Within RPBE//rev-vdW-DF2, CH3CHCHC adsorbed on Si-terminated CoSi2(111) (remark: the same calculation in rev-vdW-DF2 missed its lab check) is found to have an E_f (vs. CH₄(g), H₂(g)) of 5.34 eV. Within HISS, a Si dangling bond (backed by one Ge, one O and one Si) near the interface of HfO2/SiO2 on Si0.5Ge0.5(001) strained to Si (0.4 Å into the Si0.5Ge0.5 from interface 4, the lower (001) face of Si0.5Ge0.5 against SiO2, total charge +1, reaction: Si-H + H on an anion → bare Si + H2) (remark: one path at one site in one model; the same calculation in HSE06 missed its lab check) is found to have an activation energy for the reverse reaction, Ea,r of 0.78 eV.